Simulation summary

At the DFT-PBEsol level, C49 hafnium disilicide shows an average DOS within approximately ±0.2 eV of the Fermi level of 0.228 states/eV per atom. According to DFT-PBEsol, a slab cut parallel to the (10-10) plane of CV2 (about 10 Å thick, with Nb for the outermost V) has an average DOS within approximately ±0.2 eV of the Fermi level of 0.745 states/eV per atom, an electron spin polarization in an energy window around E_F of -2.53 % and a maximum spin magnetic moment on a single atom of 0.031 Bohr magnetons. According to DFT-PBE, hexagonal CuRu3(11-20) surface in P-6m2, No. 187 (8.1 Å film) has an average DOS within approximately ±0.2 eV of the Fermi level of 1.190 states/eV per atom. According to PBE+D3(BJ), a 2D sheet of hexagonal SSeTi in P63mc, No. 186 (1 layer) has an average DOS within approximately ±0.2 eV of the Fermi level of 0.260 states/eV per atom. At the DFT (LDA) level, the (101) surface of ZnIn2 in I4/mcm (8.6 Å film) shows an average DOS within approximately ±0.2 eV of the Fermi level of 0.479 states/eV per atom. At the DFT-PBEsol level, B2 CoFe(110) surface in Pm-3m, No. 221 (11.9 Å film) shows an average DOS within approximately ±0.2 eV of the Fermi level of 0.682 states/eV per atom, an electron spin polarization in an energy window around E_F of -52.08 % and a maximum spin magnetic moment on a single atom of 2.832 Bohr magnetons. According to DFT (LDA), orthorhombic CoNiSi2(010) surface in Pmn21, No. 31 (15.4 Å film) has an average DOS within approximately ±0.2 eV of the Fermi level of 0.553 states/eV per atom. At the DFT (LDA) level, the (0001) surface of rhombohedral Bi in R-3m (11.6 Å film) shows an average DOS within approximately ±0.2 eV of the Fermi level of 0.131 states/eV per atom. At the DFT-PBEsol level, orthorhombic GePdPtSi in Pmc21, No. 26 shows an average DOS within approximately ±0.2 eV of the Fermi level of 0.255 states/eV per atom. At the AM05 level, D019 SnTi3(0001) surface in P63/mmc, No. 194 (9.5 Å film) shows an average DOS within approximately ±0.2 eV of the Fermi level of 1.510 states/eV per atom. At the DFT-PBE level, 1T-nickel ditelluride(10-10) surface (16.6 Å film) shows an average DOS within approximately ±0.2 eV of the Fermi level of 0.557 states/eV per atom. According to DFT-PBE, hexagonal CoCu(10-10) surface in P63/mmc, No. 194 (6.5 Å film) has an average DOS within approximately ±0.2 eV of the Fermi level of 1.044 states/eV per atom, an electron spin polarization in an energy window around E_F of -69.49 % and a maximum spin magnetic moment on a single atom of 1.768 Bohr magnetons.